Computed values

[transition-state theory with Eckart tunneling on ωB97M-V//ωB97X-D3(BJ)] gas-phase proton-transfer reaction WOCl3F + HCl → WOCl4 + HF (remark: this method missed its lab check on rates): log₁₀ of the second-order rate constant (cm³ molecule⁻¹ s⁻¹) in the infinite-pressure limit at 100 °C = -21.0, log₁₀ of the second-order rate constant (cm³ molecule⁻¹ s⁻¹) in the infinite-pressure limit at 200 °C = -19.5, log₁₀ of the second-order rate constant (cm³ molecule⁻¹ s⁻¹) in the infinite-pressure limit at 300 °C = -18.4, log₁₀ of the second-order rate constant (cm³ molecule⁻¹ s⁻¹) in the infinite-pressure limit at 400 °C = -17.7
[rev-vdW-DF2] reaction Ru(cymene)(tmm)* → Ru(CH2C(CH)CH2)(cymene)* + H* on Ru(0001) precovered with 1.9 tmm per nm², 1.59 nm² cell, cymene: p-cymene, tmm: trimethylenemethane (remark: this method missed its lab check on clean surfaces' barriers; the barrier may be too low, as DFT didn't follow the whole path; any barrier to entering the layer is left out): apparent activation barrier, referenced to the gas-phase reactant = -0.61 eV
[PBEsol on r2SCAN geometries] V2AlC (P63/mmc), Pd on C's site (remark: not checked against measurements): heat of solution of palladium (references: bulk Pd, diamond-phase carbon) = 5.92 eV
[PBE0-D3(BJ)//ωB97X-D3(BJ)] gaseous Ir(C2H5)Cl3I (remark: strong spin-orbit coupling is left out): triplet energy relative to the singlet state = 11.5 kJ/mol
[r2SCAN with half a core hole] amorphous 1:1:2 indium-gallium-zinc oxide, O atom (neighbours Ga at 1.85 Å (which has 4 O), Ga at 1.87 Å (4 O), Zn at 1.89 Å (4 O); 3.71 Å from the defect) at an O vacancy (charge 0; the missing O was bonded to 2 Ga and 1 Zn; nearest metals Zn at 1.5 Å, Ga at 1.8 Å, Ga at 2.1 Å, Zn at 3.1 Å and Zn at 3.3 Å), spectral broadening 1 eV, measured ZnO peak used as the energy calibration standard (remark: such values missed their lab check; a learned potential made the glass; includes a lasting rearrangement of the glass): O K-edge absorption onset at a cross section of 0.25 Mb = 532.74 eV, spectral centroid Ec of the oxygen K-edge absorption in the range 528 to 548 eV = 539.39 eV, location of the 1st of 3 maxima in the O K-edge absorption cross-section = 537.6 eV, O K-edge XAS peak position (peak 2 of 3) = 543.2 eV, energy of the 3rd of 3 absorption maxima at the oxygen K edge = 544.9 eV
[HSE06-D3(BJ)] Q³ α-cristobalite SiO2(101) surface (4.9 SiOH nm⁻²), band of the antisymmetric C-H stretch of CH3 bonded to Si (6 modes per cell) at the reacting site after the step O-H* + SiMe3(NMe2) → O-SiMe3* + HNMe2, A_cell = 1.6 nm² (remark: not checked against measurements; the product may have lower forms): IIR per cell (E ⊥ surface) = 14 km/mol
[HSE06//r2SCAN+rVV10] initially bare rutile SnO2(110), after replacing 4.7 O per nm² by S, A = 1.29 nm² per surface cell (remark: sensitive to the slab's thickness): change in the vacuum level from the unmodified surface, with potentials aligned deep in the slab = -0.53 eV
[optB88-vdW on rev-vdW-DF2 geometries] bare wurtzite ZnO(10-10), ordered monolayer of C6H6O (R-OH → RO* + H*, R = phenyl, H* on a surface anion) (remark: this kind of calculation missed its lab check): coverage Γ of lowest E per molecule (tested at 2.39, 2.98 and 3.98) = 2.98 molecules/nm²